DFT results

Formula & System & Method & Remark & C_Q(¹⁷O) [MHz] & Asymmetry parameter η of the electric field gradient tensor \\
\hline
InGaZnO4 in a low-density amorphous state at 5.24 g/cm³ & O atom (bonded to 2 Ga and 1 Zn at 1.87 to 1.97 Å), defect-free quenched configuration #1 & r²SCAN & such values missed their lab check; a learned potential made the glass & 3.89 & 0.28 \\